When MoS3Se3SnTa2 in P3m1, No. 156 is calculated with r2SCAN meta-GGA, the density is 7.11 g/cm³, the energy above competing phases is 15 meV/atom, the cohesive energy is 5.04 eV/atom and the states at Fermi level is 0.33 per eV per atom.
When In4Se in I4/m is calculated with r²SCAN+rVV10, the density is 7.03 g/cm³, the energy above competing phases is 115 meV/atom, the cohesive energy is 2.80 eV/atom and the states at Fermi level is 0.38 per eV per atom.
Experiment gives V2O5 (Pmmn) a cohesive energy of 5.68 eV per atom (atomization enthalpy at 298 K, from measured heats, thermochemical cycle). Experiment gives V2O5 (orthorhombic, Pmmn) a density of 3.35 g/cm³ (theoretical density). When V2O5 in C2/m is calculated with r²SCAN+rVV10, the density is 3.46 g/cm³, the energy above competing phases is 49 meV/atom and the cohesive energy is 5.90 eV/atom.
We ran r2SCAN meta-GGA on B12MoNb5 in R-3m, No. 166 and found that its density is 6.96 g/cm³, its cohesive energy is 6.90 eV/atom and its states at Fermi level is 0.383 per eV per atom.
In the lab, BLiO2 (phase not stated) shows a density of 2.18 g/cm³ (298 K, monoclinic). We ran r2SCAN meta-GGA on BLiO2 in R-3m, No. 166 and found that its density is 2.02 g/cm³, its energy above competing phases is 252 meV/atom and its cohesive energy is 5.67 eV/atom.
When BrF2GeH4SiY in P2/m, No. 10 is calculated with r2SCAN meta-GGA, the density is 2.85 g/cm³, the energy above competing phases is 69 meV/atom and the cohesive energy is 3.93 eV/atom.
We ran r2SCAN meta-GGA on MnNi2S3 in Imm2, No. 44 and found that its density is 4.17 g/cm³, its energy above competing phases is 80 meV/atom, its cohesive energy is 4.18 eV/atom and its states at Fermi level is 0.56 per eV per atom.
When ordered GeSe0.5S0.5 in Pmc21, No. 26 is calculated with r²SCAN+rVV10, the density is 4.75 g/cm³, the energy above competing phases is 31 meV/atom and the cohesive energy is 3.72 eV/atom.
We ran r2SCAN meta-GGA on Ba2BrIK4Se6Y2 in Pm, No. 6 and found that its density is 4.00 g/cm³, its energy above competing phases is 63 meV/atom and its cohesive energy is 4.12 eV/atom.
We ran r²SCAN+rVV10 on B3IrMo2 in Cmcm, No. 63 and found that its density is 11.31 g/cm³, its energy above competing phases is 129 meV/atom, its cohesive energy is 6.75 eV/atom and its states at Fermi level is 0.31 per eV per atom.
We ran r2SCAN meta-GGA on KNaO14Si4Ta2 in Pc, No. 7 and found that its density is 4.17 g/cm³, its energy above competing phases is 15 meV/atom and its cohesive energy is 6.45 eV/atom.
When HgSe2 in P3121, No. 152 is calculated with r²SCAN+rVV10, the density is 7.54 g/cm³, the energy above competing phases is 47 meV/atom and the cohesive energy is 2.17 eV/atom.
When cubic BiO3Rb is calculated with optB88-vdW, the density is 7.11 g/cm³, the energy above competing phases is 67 meV/atom and the states at Fermi level is 0.60 per eV per atom.
When Li2O6PbTe in R3, No. 146 is calculated with r²SCAN+rVV10, the density is 6.84 g/cm³, the energy above competing phases is -2 meV/atom and the cohesive energy is 4.11 eV/atom.
When Ti2VW in F-43m is calculated with r2SCAN meta-GGA, the density is 8.72 g/cm³, the energy above competing phases is 75 meV/atom, the cohesive energy is 5.47 eV/atom and the states at Fermi level is 1.20 per eV per atom.
In the lab, MoO3 (Pnma) shows a density of 4.696 g/cm³ (299 K). In the lab, MoO3 (orthorhombic, Pnma) shows a cohesive energy of 2136 kJ/mol (atomization energy at 0 K). When MoO3 in P4mm, No. 99 is calculated with r²SCAN+rVV10, the density is 4.26 g/cm³, the energy above competing phases is 57 meV/atom and the cohesive energy is 5.67 eV/atom.
We ran r2SCAN meta-GGA on BGdO3 in R-3c, No. 167 and found that its density is 5.78 g/cm³, its energy above competing phases is 43 meV/atom and its cohesive energy is 7.01 eV/atom.
When Nb2Ti in P-3m1, No. 164 is calculated with r2SCAN meta-GGA, the density is 7.31 g/cm³, the energy above competing phases is 16 meV/atom, the cohesive energy is 5.84 eV/atom and the states at Fermi level is 1.38 per eV per atom.
We ran r2SCAN meta-GGA on DyLuIrAu in F-43m and found that its density is 14.65 g/cm³, its energy above competing phases is 65 meV/atom and its states at Fermi level is 0.49 per eV per atom.
When TaSi2P4 in R3m is calculated with r²SCAN+D4, the density is 4.45 g/cm³ and the states at Fermi level is 0.304 per eV per atom.
We ran r2SCAN meta-GGA on C4Cr3Re2 in R3m, No. 160 and found that its density is 11.33 g/cm³, its energy above competing phases is 114 meV/atom, its cohesive energy is 6.14 eV/atom and its states at Fermi level is 0.45 per eV per atom.
When Al28Fe8Os8Si3 in P2, No. 3 is calculated with r2SCAN meta-GGA, the density is 7.46 g/cm³, the energy above competing phases is 72 meV/atom, the cohesive energy is 5.00 eV/atom and the states at Fermi level is 0.03 per eV per atom.
We ran r2SCAN meta-GGA on HMn2Te in P21, No. 4 and found that its density is 5.23 g/cm³, its energy above competing phases is 99 meV/atom, its cohesive energy is 3.00 eV/atom and its states at Fermi level is 0.21 per eV per atom.
We ran r²SCAN+rVV10 on BiO16Sb7Zn4 in P1, No. 1 and found that its density is 5.84 g/cm³, its energy above competing phases is 80 meV/atom and its cohesive energy is 4.10 eV/atom.
When Ag2CdGeSe4 in I-4, No. 82 is calculated with r2SCAN meta-GGA, the density is 5.62 g/cm³, the energy above competing phases is -1 meV/atom and the cohesive energy is 2.98 eV/atom.
We ran r2SCAN meta-GGA on Ge4Sn13 in Fd-3m, No. 227 and found that its density is 4.85 g/cm³ and its cohesive energy is 3.32 eV/atom.
When O4SiZr (α, I41/amd) is measured, the density is 4.7 g/cm³. When O4SiZr in Cmcm, No. 63 is calculated with r2SCAN meta-GGA, the density is 4.09 g/cm³, the energy above competing phases is 166 meV/atom and the cohesive energy is 6.88 eV/atom.
We ran r2SCAN meta-GGA on H3Li2Rh in Immm, No. 71 and found that its density is 4.28 g/cm³, its energy above competing phases is 4 meV/atom, its cohesive energy is 3.05 eV/atom and its states at Fermi level is 0.13 per eV per atom.
When O4Ra2Si in C2/m, No. 12 is calculated with r2SCAN meta-GGA, the density is 7.37 g/cm³, the energy above competing phases is 71 meV/atom and the cohesive energy is 5.80 eV/atom.
We ran DFT (PBEsol) on Al4Cu in I4/mmm, No. 139 and found that its density is 3.81 g/cm³, its energy above competing phases is 36 meV/atom and its states at Fermi level is 0.36 per eV per atom.
We ran r²SCAN+rVV10 on Ba2CdTe4 in Pc, No. 7 and found that its density is 5.88 g/cm³, its energy above competing phases is 61 meV/atom and its cohesive energy is 3.56 eV/atom.
When NaSc2O3 in P-3m1 is calculated with r2SCAN meta-GGA, the density is 3.90 g/cm³, the energy above competing phases is 120 meV/atom, the cohesive energy is 6.04 eV/atom and the states at Fermi level is 0.24 per eV per atom.